Computed values

compound, system, theory, remark, result
"hydroxylated α-Al2O3(0001), with 15.3 bridging OH per nm²", "reaction O-H* + VO(OiPr)3 → O-VO(OiPr)2* + iPrOH (first ligand exchange), 1.37 nm² cell", ωB97M-V//r2SCAN+rVV10, not checked against measurements, "reactant adsorption energy (negative if bound) -1.62 eV; reaction energy with both reactants and products at infinite separation -0.66 eV; reaction energy at the most stable site found, from separated reactants to separated products -0.81 eV; energy of reaction from isolated reactants to adsorbed products, before any product desorbs -0.94 eV; energy of desorption of the gaseous product 0.28 eV"
a-SiO2 with an areal fluorine density of 4.1×10¹⁴ cm⁻², "etch step (*O)SiF3 + Cl2(g) → *OCl + SiClF3(g) (Cl2 breaking the last Si-O back bond; once the site has reacted with 1 HF), Si site, starting bonds (Å): F 1.56, F 1.56, F 1.57, O 1.60, cell 1.45 nm²", rev-vdW-DF2//r2SCAN+rVV10, "not checked against measurements; one patch of a glass that a learned potential made; one site of one small amorphous model; the surface is metastable, as it has a lower form", "reactant adsorption energy before reaction (negative means binding) -0.17 eV; energy of the separated products relative to the separated reactants 1.32 eV; reaction energy from the separated reactants to the separated products, at the best site found 1.19 eV; energy of reaction from the isolated reactants to the adsorbed products, without desorption 1.05 eV; ΔE_des of the gaseous product 0.27 eV"
H-terminated Si(111) (one H per surface Si atom), "etch step (*Si)3Si(CH3) + H2O(g) → (*Si)2Si(CH3)(OH) + *SiH (H2O breaking the Si-Si back bond), 1.15 nm² surface cell", HSE06-D3(BJ)//r2SCAN+rVV10, not checked against measurements, E_ads of the reactant (negative if bound) -0.13 eV; relative energy of the product (separated reactants = 0) 0.41 eV
amorphous Si3N4 with NH2 and NH surface densities of 4.3 and 4.3 nm⁻², "etch step (*N)3Si(NH2) + HF(g) → (*N)3SiF + NH3(g) (HF replacing NH2, with a neighbouring group of the surface as the proton's relay), Si site with initial Si-N bond lengths of 1.72, 1.75, 1.77 and 1.77 Å, cleavage of the 1.72 Å bond, 1.16 nm² surface cell", RPBE//r2SCAN+rVV10, "not checked against measurements; one patch of a glass that a learned potential made; one site of one small amorphous model; the surface is metastable, as it has a lower form", E_ads of the reactant (negative if bound) -0.64 eV
clean Ge(001)-2x1, "reaction AsCl3(g) → AsCl2* + Cl* (dissociative adsorption; the two halves go to the two atoms of one dimer) at whichever two nearby dimer atoms give the lowest path (bare Ge and bare Ge), 2.56 nm² surface cell", RPBE//r2SCAN+rVV10, not checked against measurements, reactant adsorption energy (negative if bound) 0.09 eV; product energy referenced to the separated reactants -1.30 eV